We ran PBEsol on HSE06 geometries on a C_Al-Ga_Al pair in alpha-Al2O3 (charge +2, spin 1/2, about C1 symmetry, nucleus: O with 4 Al at 1.88 to 2.04 Å, 2.43 Å from the atom with the most spin) and found that its isotropic ¹⁷O HFCC is -15.9 MHz, its ¹⁷O dipolar hyperfine coupling T (A∥ = a_iso + 2T) is -31.6 MHz, its e²qQ/h for ¹⁷O is -1.46 MHz and its spin-up minus spin-down electron count in the atom's Voronoi cell is 0.195 electrons.
When Mg on Hf's site next to W on Hf's site in HfZrO4 (Pc) (polar orthorhombic phase, Hf and Zr in alternate (001) planes, charge -1, spin 1/2, about C1 symmetry, nucleus: O with 1 W at 1.95 Å, 1 Zr at 2.21 Å and 1 Hf at 2.24 Å, 1.95 Å from the atom with the most spin) is calculated with r²SCAN on HSE06 geometries (remark: in a test radical the isotropic part was over 25% off the all-electron value), the isotropic ¹⁷O HFCC is -5.08 MHz and the ¹⁷O dipolar hyperfine coupling T (A∥ = a_iso + 2T) is -8.56 MHz.
When Lu on Hf's site in HfO2 (Pca21) (charge +1, spin 1, about C1 symmetry, nucleus: O with 3 Hf at 2.13 to 2.27 Å and 1 O at 2.35 Å, 4.41 Å from the atom with the most spin) is calculated with DD-PBE0 on HSE06 geometries (remark: a lower, rearranged state exists; the electron may be partly the host's own), the isotropic ¹⁷O HFCC is -24.4 MHz, the ¹⁷O dipolar hyperfine coupling T (A∥ = a_iso + 2T) is -42.0 MHz, the e²qQ/h for ¹⁷O is -8.05 MHz and the spin-up minus spin-down electron count in the atom's Voronoi cell is 0.536 electrons.
When an O_C-Ti_Si pair in 4H-SiC (4H polytype, charge -1, spin 1/2, on the hexagonal site of C and the quasi-cubic site of Si, about Cs symmetry, nucleus: O with 2 Si at 1.68 Å and 1 Ti at 2.04 Å, part of the defect, 2.04 Å from the atom with the most spin) is calculated with r²SCAN on HSE06 geometries (remark: in a test radical the isotropic part was over 25% off the all-electron value), the isotropic ¹⁷O HFCC is 10.9 MHz and the ¹⁷O dipolar hyperfine coupling T (A∥ = a_iso + 2T) is 0.95 MHz.
We ran HSE06 on a La_Zr-v_O pair in baddeleyite (ZrO2) (charge +2, spin 1/2, on the O site with 3 Zr at a mean 2.09 Å, about C1 symmetry, nucleus: O with 3 Zr at 2.15 to 2.62 Å and 1 O at 2.43 Å, with the most spin) and found that its isotropic ¹⁷O HFCC is -48.7 MHz, its ¹⁷O dipolar hyperfine coupling T (A∥ = a_iso + 2T) is -116 MHz, its e²qQ/h for ¹⁷O is -12.4 MHz, its EFG asymmetry parameter η is 0.11, its spin-up minus spin-down electron count in the atom's Voronoi cell is 0.768 electrons and its s-projected spin magnetization within the atom's PAW sphere is 0.012 electrons.
We ran PBEsol on HSE06 geometries on Hf on Si's site next to Mg on Si's site in alpha-quartz SiO2 (P3221) (charge -1, spin 1/2, about C1 symmetry, nucleus: O with 1 Hf at 2.01 Å and 1 Mg at 2.03 Å, with the most spin) (remark: HSE06, which gave the structure, may spread the hole too far) and found that its isotropic ¹⁷O HFCC is -27.2 MHz, its ¹⁷O dipolar hyperfine coupling T (A∥ = a_iso + 2T) is -94.0 MHz, its e²qQ/h for ¹⁷O is -11.4 MHz and its spin-up minus spin-down electron count in the atom's Voronoi cell is 0.653 electrons.
When a Pt_Ti center in rutile (TiO2) (charge +1, spin 1/2, about C1 symmetry, nucleus: O with 3 Ti at 1.93 to 1.99 Å, 2.76 Å from the atom with the most spin, mean of 2 alike) is calculated with DD-PBE0 on HSE06 geometries, the isotropic ¹⁷O HFCC is -2.65 MHz, the ¹⁷O dipolar hyperfine coupling T (A∥ = a_iso + 2T) is -3.08 MHz, the e²qQ/h for ¹⁷O is 1.61 MHz and the spin-up minus spin-down electron count in the atom's Voronoi cell is 0.017 electrons.
We ran DD-PBE0 on HSE06 geometries on Ge on Y's site next to N on O's site in cubic Y2O3 (Ia-3) (charge +3, spin 1/2, on the Y site with 6 O at a mean 2.28 Å, about C1 symmetry, nucleus: O with 1 N at 1.35 Å and 3 Y at 2.42 to 2.69 Å, 1.35 Å from the atom with the most spin) and found that its isotropic ¹⁷O HFCC is -24.2 MHz, its ¹⁷O dipolar hyperfine coupling T (A∥ = a_iso + 2T) is -41.7 MHz, its e²qQ/h for ¹⁷O is -11.8 MHz and its spin-up minus spin-down electron count in the atom's Voronoi cell is 0.228 electrons.
When F on O's site next to Fe on Ga's site in β-Ga2O3 (C2/m) (charge +1, spin 5/2, on the O site with 3 Ga at a mean 1.91 Å and the Ga site with 6 O at a mean 2.00 Å, about C1 symmetry, nucleus: O with 3 Ga at 1.87 to 2.12 Å and 1 Fe at 1.98 Å, 1.98 Å from the atom with the most spin) is calculated with HSE06, the isotropic ¹⁷O HFCC is -12.6 MHz, the ¹⁷O dipolar hyperfine coupling T (A∥ = a_iso + 2T) is -3.53 MHz, the e²qQ/h for ¹⁷O is -2.35 MHz, the EFG asymmetry parameter η is 0.18, the spin-up minus spin-down electron count in the atom's Voronoi cell is 0.129 electrons and the s-projected spin magnetization within the atom's PAW sphere is 0.008 electrons.
We ran DD-PBE0 on HSE06 geometries on a P_Si-Ti_Hf pair in zircon-type HfSiO4 (charge -3, spin 1, about C1 symmetry, nucleus: O with 1 P at 1.56 Å and 1 Hf at 2.05 Å, 2.83 Å from the atom with the most spin) and found that its isotropic ¹⁷O HFCC is -11.6 MHz, its ¹⁷O dipolar hyperfine coupling T (A∥ = a_iso + 2T) is -2.21 MHz, its e²qQ/h for ¹⁷O is -5.95 MHz and its spin-up minus spin-down electron count in the atom's Voronoi cell is 0.034 electrons.
We ran DD-PBE0 on HSE06 geometries on a Pd_Ge center in argutite (GeO2) (charge -1, spin 1/2, about C2h symmetry, nucleus: O with 2 Ge at 1.80 Å and 1 Pd at 2.08 Å, 2.08 Å from the atom with the most spin, mean of 2 alike) and found that its isotropic ¹⁷O HFCC is -140 MHz, its ¹⁷O dipolar hyperfine coupling T (A∥ = a_iso + 2T) is -16.5 MHz, its e²qQ/h for ¹⁷O is 7.60 MHz and its spin-up minus spin-down electron count in the atom's Voronoi cell is 0.103 electrons.
When Ir on Zn's site in wurtzite ZnO (P63mc) (charge +1, spin 1, about Cs symmetry, nucleus: O with 3 Zn at 1.96 to 1.99 Å and 1 Ir at 2.14 Å, 2.14 Å from the atom with the most spin) is calculated with HSE06, the isotropic ¹⁷O HFCC is -50.9 MHz, the ¹⁷O dipolar hyperfine coupling T (A∥ = a_iso + 2T) is -9.03 MHz, the e²qQ/h for ¹⁷O is 2.19 MHz, the EFG asymmetry parameter η is 0.78, the spin-up minus spin-down electron count in the atom's Voronoi cell is 0.195 electrons and the s-projected spin magnetization within the atom's PAW sphere is 0.012 electrons.
We ran DD-PBE0 on HSE06 geometries on Hf on La's site next to Sr on La's site in hexagonal La2O3 (P-3m1) (charge +1, spin 1/2, about C1 symmetry, nucleus: O with 1 Hf at 2.01 Å and 3 La at 2.52 to 2.81 Å, part of the defect, 2.42 Å from the atom with the most spin) (remark: a lower, rearranged state exists) and found that its isotropic ¹⁷O HFCC is -39.7 MHz, its ¹⁷O dipolar hyperfine coupling T (A∥ = a_iso + 2T) is -37.2 MHz, its e²qQ/h for ¹⁷O is -3.73 MHz and its spin-up minus spin-down electron count in the atom's Voronoi cell is 0.228 electrons.
We ran r²SCAN on HSE06 geometries on a Tc_Sn center in rutile SnO2 (charge 0, spin 3/2, about D2h symmetry, nucleus: O with 1 Tc at 2.02 Å and 2 Sn at 2.07 Å, 2.02 Å from the atom with the most spin, mean of 4 alike) (remark: in a test radical the isotropic part was over 25% off the all-electron value) and found that its isotropic ¹⁷O HFCC is -2.84 MHz and its ¹⁷O dipolar hyperfine coupling T (A∥ = a_iso + 2T) is -2.94 MHz.
When a Ni_Ti center in tetragonal SrTiO3 (charge -1, spin 1/2, about C1 symmetry, nucleus: O with 1 Ti at 1.91 Å, 1 Ni at 1.94 Å and 4 Sr at 2.66 to 2.79 Å, 1.94 Å from the atom with the most spin) is calculated with DD-PBE0 on HSE06 geometries (remark: some of the distortion may be the host's own), the isotropic ¹⁷O HFCC is -13.3 MHz, the ¹⁷O dipolar hyperfine coupling T (A∥ = a_iso + 2T) is 0.41 MHz, the e²qQ/h for ¹⁷O is -4.77 MHz and the spin-up minus spin-down electron count in the atom's Voronoi cell is -0.008 electrons.
We ran DD-PBE0 on HSE06 geometries on a Sc_Mg-v_Mg pair in periclase (MgO) (charge 0, spin 1/2, about Cs symmetry, nucleus: O with 6 Mg at 2.08 to 2.14 Å, 2.93 Å from the atom with the most spin) (remark: HSE06, which gave the structure, may spread the hole too far) and found that its isotropic ¹⁷O HFCC is -2.89 MHz, its ¹⁷O dipolar hyperfine coupling T (A∥ = a_iso + 2T) is -4.57 MHz, its e²qQ/h for ¹⁷O is -0.70 MHz and its spin-up minus spin-down electron count in the atom's Voronoi cell is 0.024 electrons.